DFT results

According to BSE on r2SCAN, Cl$_{4}$W [C2/m] (element: Cl, site: Cl2) has a BSE core-exciton binding energy of the first Cl K-edge peak of -0.5 eV and a chlorine K-edge XANES linear dichroic signal of 0.42 Mb.